{"compound": "Ga2SeS", "space_group": "P63mc", "system": "-1% biaxial strain in the (0001) plane", "method": "r2SCAN+D3(BJ)", "lattice strain Δd/d_0 of the (0001) planes [%]": 0.451}
{"compound": "AlB2", "space_group": "P6/mmm", "system": "-3% biaxial strain in the (0001) plane", "method": "PBEsol", "lattice strain Δd/d_0 of the (0001) planes [%]": 0.657}
{"compound": "Co3PdGeSi3", "space_group": "R3", "system": "(0001) biaxial strain, ε = -1%", "method": "PBE", "lattice strain Δd/d_0 of the (0001) planes [%]": 0.888}
{"compound": "2H-copper(I) gallium oxide", "system": "(0001) biaxial strain, ε = +2%", "method": "PBE", "lattice strain Δd/d_0 of the (0001) planes [%]": -0.816}
{"compound": "BiGaFe3", "space_group": "R-3m", "system": "(0001) biaxial strain, ε = -0.8%", "method": "PBE", "lattice strain Δd/d_0 of the (0001) planes [%]": 0.458}
{"compound": "ordered W0.5Mo0.5SeTe", "space_group": "P-6m2", "system": "(0001) biaxial strain, ε = +0.5%", "method": "rev-vdW-DF2", "lattice strain Δd/d_0 of the (0001) planes [%]": -0.246}
{"compound": "BiSbSe3", "space_group": "R3m", "system": "(0001) biaxial strain, ε = -0.5%", "method": "PBE+D3(BJ)", "lattice strain Δd/d_0 of the (0001) planes [%]": 0.534}
{"compound": "ordered Ba0.5Sr0.5TiO3", "space_group": "R3m", "system": "(0001) biaxial strain, ε = +1%", "method": "PBEsol", "lattice strain Δd/d_0 of the (0001) planes [%]": -0.413}
{"compound": "Cd3S2Se", "space_group": "P3m1", "system": "(0001) biaxial strain, ε = -1%", "method": "PBE", "lattice strain Δd/d_0 of the (0001) planes [%]": 0.848}
{"compound": "ZnMnO2", "space_group": "P3m1", "system": "(0001) biaxial strain, ε = -1.5%", "method": "PBEsol", "lattice strain Δd/d_0 of the (0001) planes [%]": 1.677}
{"compound": "theta-tantalum(III) nitride", "space_group": "P-6m2", "system": "(0001) biaxial strain, ε = +2.4%", "method": "PBEsol", "lattice strain Δd/d_0 of the (0001) planes [%]": -0.827}
{"compound": "AlLaH6", "space_group": "R-3m", "system": "(0001) biaxial strain, ε = +1%", "method": "PBEsol", "lattice strain Δd/d_0 of the (0001) planes [%]": -0.135}
{"compound": "CrNbTa2N4", "space_group": "P3m1", "system": "(0001) biaxial strain, ε = +2.4%", "method": "PBE", "remark": "doubtful", "lattice strain Δd/d_0 of the (0001) planes [%]": -2.563}
{"compound": "MgTiNi2Bi2", "space_group": "R3m", "system": "+1% biaxial strain in the (0001) plane", "method": "PBEsol", "lattice strain Δd/d_0 of the (0001) planes [%]": -0.723}
{"compound": "Zr3La4O12", "space_group": "R-3", "system": "(0001) biaxial strain, ε = +0.5%", "method": "PBEsol", "lattice strain Δd/d_0 of the (0001) planes [%]": -0.503}
{"compound": "ordered W0.5Mo0.5STe", "space_group": "P3m1", "system": "(0001) biaxial strain, ε = -0.75%", "method": "PBE+D3(BJ)", "lattice strain Δd/d_0 of the (0001) planes [%]": 0.284}
{"compound": "NbSi5C6", "space_group": "P3m1", "system": "(0001) biaxial strain, ε = +1.6%", "method": "PBEsol", "lattice strain Δd/d_0 of the (0001) planes [%]": -0.534}
{"compound": "ordered Na0.5Li0.5TaO2", "space_group": "P-3m1", "system": "(0001) biaxial strain, ε = +0.8%", "method": "PBE", "lattice strain Δd/d_0 of the (0001) planes [%]": -0.299}
{"compound": "GeSi5N8", "space_group": "R-3m", "system": "-1.5% biaxial strain in the (0001) plane", "method": "PBEsol", "lattice strain Δd/d_0 of the (0001) planes [%]": 0.399}
{"compound": "ordered MoS0.5Se1.5", "space_group": "P3m1", "system": "(0001) biaxial strain, ε = -1.5%", "method": "PBE+D3(BJ)", "lattice strain Δd/d_0 of the (0001) planes [%]": 0.599}
{"compound": "RhHfGe", "space_group": "P-62m", "system": "(0001) biaxial strain, ε = +0.75%", "method": "r2SCAN", "lattice strain Δd/d_0 of the (0001) planes [%]": -0.895}
{"compound": "ordered MoS0.25Se1.75", "space_group": "P3m1", "system": "(0001) biaxial strain, ε = -1%", "method": "r2SCAN+D3(BJ)", "lattice strain Δd/d_0 of the (0001) planes [%]": 0.456}
{"compound": "ordered MoSSe0.5Te0.5", "space_group": "P3m1", "system": "(0001) biaxial strain, ε = -2%", "method": "rev-vdW-DF2", "lattice strain Δd/d_0 of the (0001) planes [%]": 0.934}
{"compound": "Ga2PAs", "space_group": "P3m1", "system": "+3% biaxial strain in the (0001) plane", "method": "PBEsol", "lattice strain Δd/d_0 of the (0001) planes [%]": -1.042}
{"compound": "wurtzite boron monophosphide", "system": "(0001) biaxial strain, ε = +2%", "method": "PBE", "lattice strain Δd/d_0 of the (0001) planes [%]": -0.184}
{"compound": "ordered Sn0.5Ge0.5Te", "space_group": "R3m", "system": "(0001) biaxial strain, ε = -2%", "method": "PBEsol", "lattice strain Δd/d_0 of the (0001) planes [%]": 2.138}
{"compound": "SnNbS2Se2", "space_group": "P3m1", "system": "(0001) biaxial strain, ε = -0.8%", "method": "rev-vdW-DF2", "lattice strain Δd/d_0 of the (0001) planes [%]": 0.457}
{"compound": "hexagonal close-packed nickel", "system": "(0001) biaxial strain, ε = +1.5%", "method": "PBEsol", "lattice strain Δd/d_0 of the (0001) planes [%]": -1.133}
{"compound": "ordered YSc0.5In0.5N2", "space_group": "R3m", "system": "(0001) biaxial strain, ε = -2.4%", "method": "PBE", "lattice strain Δd/d_0 of the (0001) planes [%]": 1.248}
{"compound": "TiSnC2", "space_group": "R-3m", "system": "(0001) biaxial strain, ε = -3.6%", "method": "PBEsol", "lattice strain Δd/d_0 of the (0001) planes [%]": 2.318}
{"compound": "rhombohedral barium titanium oxide", "system": "(0001) biaxial strain, ε = +0.8%", "method": "PBE", "lattice strain Δd/d_0 of the (0001) planes [%]": -0.189}
{"compound": "15R-carborundum", "system": "(0001) biaxial strain, ε = -1%", "method": "r2SCAN", "lattice strain Δd/d_0 of the (0001) planes [%]": 0.183}